Task: estimate the the Bethe-Salpeter equation (on r2SCAN's bands) result for CsLiCrO4 (F-43m).
Answer: binding energy of the lowest singlet exciton by the Bethe-Salpeter equation 3.193 eV, height of the first bright exciton above the lowest singlet 402 meV, total oscillator strength of the first bright exciton 0.59 per nm³, best-polarised oscillator strength of the first bright exciton 0.6 per nm³ and height of the lowest singlet exciton above the lowest triplet 474.4 meV

Q: What does PBEsol give for Ca$_3$In (Pm-3m, #221)?
A: The volume is 32 Å³/atom.

Q: What does r2SCAN+rVV10 give for Li$_2$SnF$_6$ (lithium hexafluorostannate) (P-31m, #162)?
A: The density is 4.36 g/cm³, the energy above competing phases is -82 meV/atom and the cohesive energy is 4.37 eV/atom.

Task: estimate the PBEsol result for Li$_2$SnGeO$_4$ (Cm, #8).
Answer: largest longitudinal piezoelectric stress coefficient 0.65 C/m², largest longitudinal piezoelectric strain coefficient 8.9 pC/N, largest longitudinal piezoelectric voltage coefficient 70.2 mV m/N, largest piezoelectric shear coefficient 21.2 pC/N, hydrostatic piezoelectric coefficient 3.3 pC/N and largest coupling of a longitudinal thickness vibration 3.3 %